Br6 Mg1 Sn2 [C2/m]
functional: HSE06
calculated direct band gap: 3.654 eV
hole effective mass (harmonic mean over directions): 1.078 m0

CsPH [C2/m], on the lattice of CsAsH
functional: PBEsol
calculated direct band gap: 0.692 eV